{"compound": "VAl0.75Pt2.25", "space_group": "I4/mmm", "system": "random alloy", "method": "r²SCAN", "volume [Å³/atom]": 14.8}
{"compound": "Ta7Ru6B8", "space_group": "P6/m", "system": "B vacancy hopping, path: the easiest", "method": "r2SCAN on a learned potential's paths", "migration barrier by its own sites alone [eV]": 3.38}
{"compound": "ThPb3", "space_group": "Pm-3m", "system": "Pb and Th on each other's sites, charge: 0", "method": "r²SCAN", "energy to exchange two nearby atoms [eV]": 1.86}
{"compound": "Pt3Al", "space_group": "I4/mcm", "method": "r²SCAN", "states at Fermi level with spin-orbit coupling [per eV per atom]": 0.51, "cohesive energy with spin-orbit coupling [eV/atom]": 5.46}
{"compound": "alpha-GeTe", "space_group": "R3m", "system": "interstitial Al", "method": "r2SCAN+rVV10 with HSE06 band edges", "remark": "further charges may be stable", "zero phonon line (electron capture at charge +3) [eV]": 0.36, "relaxation energy (electron capture at charge +3) [eV]": 0.22, "mean phonon energy (electron capture at charge +3) [meV]": 8, "lower bound on the Huang Rhys factor (electron capture at charge +3)": 25.5, "classical barrier to nonradiative capture (electron capture at charge +3) [eV]": 0.03}
{"compound": "BaFeN2(130) surface", "space_group": "Cmce", "system": "Ba termination above N, Fe, N and Ba, from the bulk band edges", "method": "HSE", "remark": "The ionisation energy lies outside the usual range, so it may be wrong", "ionization potential [eV]": 2.08}
{"compound": "filled skutterudite LaPt4Ge12(100) surface", "system": "Ge (out of 4 Ge) termination above LaGe4, 4 Ge and 4 Pt", "method": "r²SCAN", "work function [eV]": 4.08}
{"compound": "BaAuSb(0001) surface", "space_group": "P6_3/mmc", "system": "half a plane of Ba termination above AuSb", "method": "r2SCAN+rVV10", "outer atoms move out from slab middle (Ba) [Å]": -0.41}